Calculated properties

With r²SCAN+rVV10 shifted to the HSE06 gap, we obtain for CuV2F12 [P-1] a direct absorption onset at α = 1 μm⁻¹ of 3.51 eV, a computed absorption threshold measured from the band-gap energy of 0.02 eV, a direct absorption onset at α = 10 μm⁻¹ of 3.82 eV, a direct absorption coefficient at 589 nm of 0.00 per μm and a theoretical maximum power conversion efficiency of a 0.5 μm thick solar cell from direct absorption of 1.1 %.
With r²SCAN shifted to the HSE06 gap, we obtain for ZnMgO2 [No. 33] a direct absorption onset at α = 1 μm⁻¹ of 3.91 eV, a computed absorption threshold measured from the band-gap energy of 0.02 eV, a direct absorption onset at α = 10 μm⁻¹ of 4.52 eV, a direct absorption coefficient at 589 nm of 0.00 per μm and a theoretical maximum power conversion efficiency of a 0.5 μm thick solar cell from direct absorption of 0.1 %.
With r²SCAN+rVV10 shifted to the HSE06 gap, we obtain for C4H6F4Li2N2O11S4 [P-1] a direct absorption onset at α = 1 μm⁻¹ of 5.80 eV, a computed absorption threshold measured from the band-gap energy of 0.49 eV, a direct absorption onset at α = 10 μm⁻¹ of 6.13 eV, a direct absorption coefficient at 589 nm of 0.00 per μm and a theoretical maximum power conversion efficiency of a 0.5 μm thick solar cell from direct absorption of 0.0 %.
Calculations on NpInPbBr6 [No. 163] with r²SCAN+rVV10 shifted to the HSE06 gap yield a direct absorption onset at α = 1 μm⁻¹ of 4.24 eV, a computed absorption threshold measured from the band-gap energy of 0.77 eV, a direct absorption onset at α = 10 μm⁻¹ of 4.64 eV, a direct absorption coefficient at 589 nm of 0.00 per μm and a theoretical maximum power conversion efficiency of a 0.5 μm thick solar cell from direct absorption of 0.2 %.
With r²SCAN shifted to the HSE06 gap, we obtain for monoclinic YKRb2F6 a direct absorption onset at α = 1 μm⁻¹ of 8.78 eV, a computed absorption threshold measured from the band-gap energy of 0.15 eV, a direct absorption onset at α = 10 μm⁻¹ of 9.60 eV, a direct absorption coefficient at 589 nm of 0.00 per μm and a theoretical maximum power conversion efficiency of a 0.5 μm thick solar cell from direct absorption of 0.0 %.
With r²SCAN+U shifted to the HSE06 gap, we obtain for SnCoF4 [No. 2] a direct absorption onset at α = 1 μm⁻¹ of 4.53 eV, a computed absorption threshold measured from the band-gap energy of 0.12 eV, a direct absorption onset at α = 10 μm⁻¹ of 4.99 eV, a direct absorption coefficient at 589 nm of 0.00 per μm and a theoretical maximum power conversion efficiency of a 0.5 μm thick solar cell from direct absorption of 0.0 %.
Calculations on C35H24Cu2N2O14 [No. 2] with r²SCAN+rVV10 shifted to the HSE06 gap yield a direct absorption onset at α = 1 μm⁻¹ of 4.61 eV, a computed absorption threshold measured from the band-gap energy of 0.63 eV, a direct absorption onset at α = 10 μm⁻¹ of 5.30 eV, a direct absorption coefficient at 589 nm of 0.00 per μm and a theoretical maximum power conversion efficiency of a 0.5 μm thick solar cell from direct absorption of 0.0 %.
Calculations on Ba5Si8O21 [No. 15] with r²SCAN shifted to the HSE06 gap yield a direct absorption onset at α = 1 μm⁻¹ of 6.92 eV, a computed absorption threshold measured from the band-gap energy of 0.62 eV, a direct absorption onset at α = 10 μm⁻¹ of 8.02 eV, a direct absorption coefficient at 589 nm of 0.00 per μm and a theoretical maximum power conversion efficiency of a 0.5 μm thick solar cell from direct absorption of 0.0 %.
Calculations on Hf3Ca2O8 [No. 12] with r²SCAN shifted to the HSE06 gap yield a direct absorption onset at α = 1 μm⁻¹ of 6.29 eV, a computed absorption threshold measured from the band-gap energy of 0.46 eV, a direct absorption onset at α = 10 μm⁻¹ of 6.41 eV, a direct absorption coefficient at 589 nm of 0.00 per μm and a theoretical maximum power conversion efficiency of a 0.5 μm thick solar cell from direct absorption of 0.0 %.
Calculations on CaN2F2 [C2/m] with r²SCAN+rVV10 shifted to the HSE06 gap yield a direct absorption onset at α = 1 μm⁻¹ of 8.58 eV, a computed absorption threshold measured from the band-gap energy of 0.12 eV, a direct absorption onset at α = 10 μm⁻¹ of 8.78 eV, a direct absorption coefficient at 589 nm of 0.00 per μm and a theoretical maximum power conversion efficiency of a 0.5 μm thick solar cell from direct absorption of 0.0 %.
With r²SCAN shifted to the HSE06 gap, we obtain for NbKRb2OF5 [No. 107] a direct absorption onset at α = 1 μm⁻¹ of 6.87 eV, a computed absorption threshold measured from the band-gap energy of 3.99 eV, a direct absorption onset at α = 10 μm⁻¹ of 7.60 eV, a direct absorption coefficient at 589 nm of 0.00 per μm and a theoretical maximum power conversion efficiency of a 0.5 μm thick solar cell from direct absorption of 0.4 %.
Calculations on ScMnCl5 [No. 15] with r²SCAN+U+rVV10 shifted to the HSE06 gap yield a direct absorption onset at α = 1 μm⁻¹ of 4.69 eV, a computed absorption threshold measured from the band-gap energy of 0.04 eV, a direct absorption onset at α = 10 μm⁻¹ of 4.86 eV, a direct absorption coefficient at 589 nm of 0.00 per μm and a theoretical maximum power conversion efficiency of a 0.5 μm thick solar cell from direct absorption of 0.0 %.
With r²SCAN+rVV10 shifted to the HSE06 gap, we obtain for PmCsGeBr6 [No. 149] (remark: 4f levels left out) a direct absorption onset at α = 1 μm⁻¹ of 4.28 eV, a computed absorption threshold measured from the band-gap energy of 0.02 eV, a direct absorption onset at α = 10 μm⁻¹ of 4.33 eV, a direct absorption coefficient at 589 nm of 0.00 per μm and a theoretical maximum power conversion efficiency of a 0.5 μm thick solar cell from direct absorption of 0.0 %.
With r²SCAN shifted to the HSE06 gap, we obtain for AgRbF4 [No. 140] a direct absorption onset at α = 1 μm⁻¹ of 4.31 eV, a computed absorption threshold measured from the band-gap energy of 0.31 eV, a direct absorption onset at α = 10 μm⁻¹ of 5.27 eV, a direct absorption coefficient at 589 nm of 0.00 per μm and a theoretical maximum power conversion efficiency of a 0.5 μm thick solar cell from direct absorption of 0.0 %.
Calculations on Cm2O3 [No. 164] with r²SCAN shifted to the HSE06 gap yield a direct absorption onset at α = 1 μm⁻¹ of 4.55 eV, a computed absorption threshold measured from the band-gap energy of 0.24 eV, a direct absorption onset at α = 10 μm⁻¹ of 4.82 eV, a direct absorption coefficient at 589 nm of 0.00 per μm and a theoretical maximum power conversion efficiency of a 0.5 μm thick solar cell from direct absorption of 0.0 %.
Calculations on AlFeSrO4 [No. 82] with r²SCAN+U shifted to the HSE06 gap yield a direct absorption onset at α = 1 μm⁻¹ of 4.35 eV, a computed absorption threshold measured from the band-gap energy of 0.01 eV, a direct absorption onset at α = 10 μm⁻¹ of 5.20 eV, a direct absorption coefficient at 589 nm of 0.00 per μm and a theoretical maximum power conversion efficiency of a 0.5 μm thick solar cell from direct absorption of 0.0 %.
With r²SCAN+rVV10 shifted to the HSE06 gap, we obtain for CsYCdCl6 [P312] a direct absorption onset at α = 1 μm⁻¹ of 5.84 eV, a computed absorption threshold measured from the band-gap energy of 0.17 eV, a direct absorption onset at α = 10 μm⁻¹ of 6.21 eV, a direct absorption coefficient at 589 nm of 0.00 per μm and a theoretical maximum power conversion efficiency of a 0.5 μm thick solar cell from direct absorption of 0.0 %.
Calculations on AlInF6 [No. 12] with r²SCAN+rVV10 shifted to the HSE06 gap yield a direct absorption onset at α = 1 μm⁻¹ of 7.46 eV, a computed absorption threshold measured from the band-gap energy of 0.14 eV, a direct absorption onset at α = 10 μm⁻¹ of 8.06 eV, a direct absorption coefficient at 589 nm of 0.00 per μm and a theoretical maximum power conversion efficiency of a 0.5 μm thick solar cell from direct absorption of 0.0 %.
With r²SCAN shifted to the HSE06 gap, we obtain for PrYCu2O4 [P-3m1] (remark: 4f levels left out) a direct absorption onset at α = 1 μm⁻¹ of 3.92 eV, a computed absorption threshold measured from the band-gap energy of 0.10 eV, a direct absorption onset at α = 10 μm⁻¹ of 4.00 eV, a direct absorption coefficient at 589 nm of 0.00 per μm and a theoretical maximum power conversion efficiency of a 0.5 μm thick solar cell from direct absorption of 0.1 %.
With r²SCAN+U shifted to the HSE06 gap, we obtain for CsLiCeBr5 [C2/c] a direct absorption onset at α = 1 μm⁻¹ of 6.13 eV, a computed absorption threshold measured from the band-gap energy of 1.33 eV, a direct absorption onset at α = 10 μm⁻¹ of 7.08 eV, a direct absorption coefficient at 589 nm of 0.00 per μm and a theoretical maximum power conversion efficiency of a 0.5 μm thick solar cell from direct absorption of 0.0 %.
Calculations on MgNiF5 [C2/c] with r²SCAN+U shifted to the HSE06 gap yield a direct absorption onset at α = 1 μm⁻¹ of 3.61 eV, a computed absorption threshold measured from the band-gap energy of 0.25 eV, a direct absorption onset at α = 10 μm⁻¹ of 4.60 eV, a direct absorption coefficient at 589 nm of 0.00 per μm and a theoretical maximum power conversion efficiency of a 0.5 μm thick solar cell from direct absorption of 0.8 %.
With r²SCAN+U shifted to the HSE06 gap, we obtain for UHgTl2Cl6 [No. 1] a direct absorption onset at α = 1 μm⁻¹ of 3.45 eV, a computed absorption threshold measured from the band-gap energy of 0.50 eV, a direct absorption onset at α = 10 μm⁻¹ of 5.06 eV, a direct absorption coefficient at 589 nm of 0.00 per μm and a theoretical maximum power conversion efficiency of a 0.5 μm thick solar cell from direct absorption of 0.9 %.
With r²SCAN+U shifted to the HSE06 gap, we obtain for trigonal Fe3B7O13I boracite a direct absorption onset at α = 1 μm⁻¹ of 4.12 eV, a computed absorption threshold measured from the band-gap energy of 0.06 eV, a direct absorption onset at α = 10 μm⁻¹ of 5.03 eV, a direct absorption coefficient at 589 nm of 0.00 per μm and a theoretical maximum power conversion efficiency of a 0.5 μm thick solar cell from direct absorption of 0.0 %.
Calculations on C12H13ClN2O3 [P21] with r²SCAN+rVV10 shifted to the HSE06 gap yield a direct absorption onset at α = 1 μm⁻¹ of 4.29 eV, a computed absorption threshold measured from the band-gap energy of 0.02 eV, a direct absorption onset at α = 10 μm⁻¹ of 4.53 eV, a direct absorption coefficient at 589 nm of 0.00 per μm and a theoretical maximum power conversion efficiency of a 0.5 μm thick solar cell from direct absorption of 0.0 %.
Calculations on Li4I2BrCl [No. 31] with r²SCAN+rVV10 shifted to the HSE06 gap yield a direct absorption onset at α = 1 μm⁻¹ of 5.70 eV, a computed absorption threshold measured from the band-gap energy of 0.27 eV, a direct absorption onset at α = 10 μm⁻¹ of 6.42 eV, a direct absorption coefficient at 589 nm of 0.00 per μm and a theoretical maximum power conversion efficiency of a 0.5 μm thick solar cell from direct absorption of 0.0 %.
With r²SCAN+rVV10 shifted to the HSE06 gap, we obtain for C15H14Br2N2O3 [No. 2] a direct absorption onset at α = 1 μm⁻¹ of 3.32 eV, a computed absorption threshold measured from the band-gap energy of 0.04 eV, a direct absorption onset at α = 10 μm⁻¹ of 3.37 eV, a direct absorption coefficient at 589 nm of 0.00 per μm and a theoretical maximum power conversion efficiency of a 0.5 μm thick solar cell from direct absorption of 2.1 %.
With r²SCAN shifted to the HSE06 gap, we obtain for BaLiCsF4 [No. 63] a direct absorption onset at α = 1 μm⁻¹ of 8.76 eV, a computed absorption threshold measured from the band-gap energy of 0.53 eV, a direct absorption onset at α = 10 μm⁻¹ of 9.50 eV, a direct absorption coefficient at 589 nm of 0.00 per μm and a theoretical maximum power conversion efficiency of a 0.5 μm thick solar cell from direct absorption of 0.0 %.
Calculations on Zn2LaLiH8 [No. 147] with r²SCAN shifted to the HSE06 gap yield a direct absorption onset at α = 1 μm⁻¹ of 3.55 eV, a computed absorption threshold measured from the band-gap energy of 0.11 eV, a direct absorption onset at α = 10 μm⁻¹ of 3.70 eV, a direct absorption coefficient at 589 nm of 0.00 per μm and a theoretical maximum power conversion efficiency of a 0.5 μm thick solar cell from direct absorption of 1.0 %.
With r²SCAN+rVV10 shifted to the HSE06 gap, we obtain for AlPbCl5 [No. 15] a direct absorption onset at α = 1 μm⁻¹ of 4.07 eV, a computed absorption threshold measured from the band-gap energy of 0.01 eV, a direct absorption onset at α = 10 μm⁻¹ of 4.18 eV, a direct absorption coefficient at 589 nm of 0.00 per μm and a theoretical maximum power conversion efficiency of a 0.5 μm thick solar cell from direct absorption of 0.0 %.
Calculations on K3ErSi3O10H2 [No. 62] with r²SCAN shifted to the HSE06 gap (remark: 4f levels left out) yield a direct absorption onset at α = 1 μm⁻¹ of 7.14 eV, a computed absorption threshold measured from the band-gap energy of 0.60 eV, a direct absorption onset at α = 10 μm⁻¹ of 8.24 eV, a direct absorption coefficient at 589 nm of 0.00 per μm and a theoretical maximum power conversion efficiency of a 0.5 μm thick solar cell from direct absorption of 0.0 %.
Calculations on HgCs3Cl5 [No. 62] with r²SCAN+rVV10 shifted to the HSE06 gap yield a direct absorption onset at α = 1 μm⁻¹ of 4.34 eV, a computed absorption threshold measured from the band-gap energy of 0.08 eV, a direct absorption onset at α = 10 μm⁻¹ of 4.84 eV, a direct absorption coefficient at 589 nm of 0.00 per μm and a theoretical maximum power conversion efficiency of a 0.5 μm thick solar cell from direct absorption of 0.0 %.
With r²SCAN shifted to the HSE06 gap, we obtain for Zr3Rb2OF12 [No. 166] a direct absorption onset at α = 1 μm⁻¹ of 7.55 eV, a computed absorption threshold measured from the band-gap energy of 0.00 eV, a direct absorption onset at α = 10 μm⁻¹ of 7.55 eV, a direct absorption coefficient at 589 nm of 0.00 per μm and a theoretical maximum power conversion efficiency of a 0.5 μm thick solar cell from direct absorption of 0.0 %.